- Mg$_{5}$Y (R32, no. 155), (10$\bar{1}$0)-oriented surface, film thickness 4.8 Å: DFT-PBEsol vacuum work function 3.60 eV
- UMn$_{4}$P$_{2}$ (P4$_{2}$/mnm, no. 136), (001)-oriented surface, film thickness 8.9 Å: DFT-r2SCAN (remark: doubtful) vacuum work function 4.00 eV
- LaGa3 (C2/m), (001) surface, 20.8 Å film: HSEsol vacuum work function 4.00 eV
- Mg$_{2}$PdBi (P4/mmm, no. 123), (110)-oriented surface, film thickness 7.0 Å: MS-PBEl vacuum work function 3.87 eV